First-principles data

Formula, Symmetry, Method, Remark, Energy relative to the composition-weighted average of Cd5S3Se2 and Zn5S3Se2 in their Immm forms [meV per atom]
ordered Zn0.2Cd0.8S0.6Se0.4, Immm, MACE-MPA-0 (machine-learned potential), doubtful: the cell and its end members may not have kept one structure, 19.68